DFT results

DFT-PBEsol run on monoclinic YScAl4N6 in Pm, under uniaxial strain of +2.4% in the [001] direction, other dimensions fixed finished: average nearest-neighbour interatomic distance = 2.094 Å, shortest Al–neighbor distance in the first coordination shell = 2.018 Å, longest Al bond length in the first coordination shell = 2.303 Å
DFT-r2SCAN run on monoclinic Ca4Hf3TiO11 in Pm, in the Sr4Hf3TiO11 lattice finished: average nearest-neighbour interatomic distance = 2.111 Å, mean distance between the Ca site and its first-shell neighbors = 2.459 Å
DFT-PBEsol run on VS in P63mc, spins up-up-down-down finished: average nearest-neighbour interatomic distance = 2.294 Å
DFT-r2SCAN run on rhombohedral Lu3IrO in R-3c, in the Sc3IrO lattice finished: average nearest-neighbour interatomic distance = 2.290 Å, Lu-site bond length averaged over the 2 nearest neighbours = 2.214 Å
DFT-r2SCAN run on Ta2SnSe4 in Imm2, +3.6% biaxial strain in the (100) plane, other dimensions held finished: average nearest-neighbour interatomic distance = 2.648 Å, shortest Sn–neighbor distance in the first coordination shell = 2.900 Å, longest Sn bond length in the first coordination shell = 3.495 Å
DFT-r2SCAN run on SrAu2B2 in Fddd, on the lattice of SrIr2B2 finished: average nearest-neighbour interatomic distance = 2.131 Å, Au-site bond length averaged over the 4 nearest neighbours = 2.259 Å
r2SCAN+rVV10 run on MgSnSSe in P63mc, on the lattice of CdSnSSe finished: average nearest-neighbour interatomic distance = 2.621 Å, Mg-site bond length averaged over the 3 nearest neighbours = 2.558 Å
DFT-r2SCAN run on orthorhombic SrCuO2 in Cmcm, shear strain of +1.12% between the [001] and [100] directions finished: average nearest-neighbour interatomic distance = 2.043 Å, shortest Sr–neighbor distance in the first coordination shell = 2.488 Å, longest Sr bond length in the first coordination shell = 2.686 Å
DFT-r2SCAN run on rhombohedral Ga6AlN3As4 in R3m, in the Ga6AlN3P4 lattice finished: average nearest-neighbour interatomic distance = 2.096 Å, As-site bond length averaged over the 4 nearest neighbours = 2.311 Å
DFT-r2SCAN run on orthorhombic PtNi2Cu3 in Amm2, shear strain of +3.38% between the [001] and [100] directions finished: average nearest-neighbour interatomic distance = 2.478 Å, shortest Pt–neighbor distance in the first coordination shell = 2.573 Å, longest Pt bond length in the first coordination shell = 2.635 Å
DFT-r2SCAN run on orthorhombic Zr3NiO in Cmcm, -3% biaxial strain in (001), no Poisson relaxation finished: average nearest-neighbour interatomic distance = 2.318 Å, shortest Zr–neighbor distance in the first coordination shell = 2.232 Å, longest Zr bond length in the first coordination shell = 2.302 Å
DFT-PBEsol run on tetragonal Mo2Cu3 in P4/nmm, in the Ta2Cu3 lattice finished: average nearest-neighbour interatomic distance = 2.601 Å, Mo-site bond length averaged over the 12 nearest neighbours = 2.769 Å